First-principles data

interstitial H near the interface of HfO2 on GaN(0001), 1.2 Å into the GaN from interface 1, the Ga face, (0001), of GaN against HfO2, bonded to 1 N at charge +1, bonded to 1 Ga + 1 Hf at charge -1 by HSE06 (remark: one site in one model; its depth differs with its charge; this method missed its lab check; includes rebonding) -> mass-weighted distortion ΔQ (+1/-1) 9.1 amu^½ Å
amorphous oxide with a metal composition of In:Ga:Zn = 2:1:3, Ga atom (bonded to 5 O; 2.67 Å from the defect) at interstitial H (charge -1; as a hydroxyl; nearest metals Zn at 2.5 Å, Ga at 2.7 Å, Zn at 2.7 Å, In at 2.9 Å and In at 2.9 Å) by r2SCAN (remark: not checked against measurements; a learned potential made the glass; it may ionize in a larger cell; metals trap two of the electrons, and in HSE06 such forms are almost never as stable as charge +1; includes a lasting rearrangement of the glass; without the cell's charged background, about 0.2 eV higher per unit of positive charge; with the core hole its sign may differ) -> ΔE_B(Ga 1s, initial state) with respect to the pristine-film Ga average 0.05 eV, initial-state Ga 1s core-level shift (CLS) from the same atom's binding energy in the pristine structure -0.13 eV
bare C54-TiSi2(001), O atom (in C6O5W; bonded to C; O-C 1.15 Å; one of 2 alike) of reacted W(CO)6 (split into C6O5W (on Si and Ti) and O (on Si and Ti)), coverage 0.64 per nm² by r²SCAN on r²SCAN+rVV10 geometries (remark: the thin slab distorts; the surface is metastable, as it has a lower form; other products may be lower; a charge-transfer final state, so the main line may lie higher) -> final-state partial charge on O from Bader analysis, including the charge of the core hole -0.72 e, increase in the adsorbate's Bader electron population with the core hole (an overestimate of the charge transfer) 0.71
zircon-type ZrSiO4, vacancy–Y defect pair (V_O–Y_Zr), charge 0, spin 1/2, about Cs symmetry, nucleus: O with 1 Si at 1.61 Å and 2 Zr at 2.15 to 2.30 Å, 1.61 Å from the atom with the most spin, mean of 2 alike by r²SCAN on HSE06 geometries (remark: this charge is never the stable one) -> C_Q(¹⁷O) -2.86 MHz, Voronoi spin population of the atom 0.057 electrons
SiMe3(NHSiMe3) adsorbed on Si(110), with one H on each top Si atom, coverage 0.80 × 10¹⁴ cm⁻², molecular state by rev-vdW-DF2//r²SCAN+rVV10 (remark: not checked against measurements) -> ΔE_ads (negative means binding) -0.46 eV
(101)-oriented alpha-cristobalite SiO2 with 4.9 Q3 Si-OH surface sites per nm², band of the C-C stretch of CH bonded to two C and Mg (mixed with the bend of CH bonded to two C and Mg; the higher in wavenumber of 2 such; 2 modes per cell) at the reacting site after the step O-SiMe3* + MgCp2 → O-Mg(C5H5)* + Si(C5H5)Me3 (earlier: SiMe3(NMe2) binds at O-H and loses NMe2 as HNMe2), 1.6 nm² surface cell by r²SCAN+rVV10 (remark: the product may have lower forms) -> avg. bond length (stretching bonds) 1.418 Å, bond-projected interatomic force constant in Cartesian coordinates 28.2 eV/Å², proportion of the band due to the named motion 77 %
HfO2:(Sc,V) in the polar Pca2₁ phase, on 6.25% and 6.25% of cation sites respectively, zero pressure, one Hf28Sc2V2O64 SQS by r²SCAN+rVV10 -> cell volume normalised by the number of cation sites 33.03 Å³, d_polar, anion average, referenced to fluorite sites 0.246 Å
ZrN [Fm-3m, no. 225], Cd on the N site by r2SCAN -> Cd Bader charge -1.28 e, Cd site moment, m(Cd) 0 μ_B, trace of the relaxation volume tensor 19.0 Å³, shortest cadmium-zirconium distance 2.54 Å, shortest cadmium-nitrogen distance 3.29 Å